Calculated properties

Calculations on Sn-doped MgZnO2 (Pmc2₁), 6.25% Sn_Zn, 1.3×10²¹ cm⁻³ (neutral dopants arranged periodically in an ordered alloy, fixed undoped r2SCAN cell, without spin-orbit interaction) with r2SCAN meta-GGA (remark: not checked against measurements) yield a change in VBM energy due to doping, with the host atom cores as reference of -0.022 eV, a remaining spectral weight at the top of the valence band of 87 % and a projection of the VBM state onto Sn of 0.0 %.